Calculated properties

Ag4HfTe3S [Cm] | r2SCAN (remark: without LO-TO splitting) | ω_max(Γ): 352 1/cm